CdZn5S3Se3 (space group P3m1) by PBEsol → harmonic average of the effective mass of holes over crystal directions 0.295 m_0
Al3As2Sb (space group I-4m2), +0.75% uniaxial strain parallel to [001] by PBE+D3(BJ) → harmonic average of the effective mass of holes over crystal directions 0.211 m_0
LaTeCl (space group P4/nmm), -3.6% uniaxial strain along [110], other dimensions held by PBEsol (remark: doubtful: the gap is so narrow that the bands may be inverted) → harmonic average of the effective mass of holes over crystal directions 0.360 m_0
HfSiC2 (space group P3m1), -2% uniaxial strain parallel to [0001] by PBE → harmonic average of the effective mass of holes over crystal directions 1.976 m_0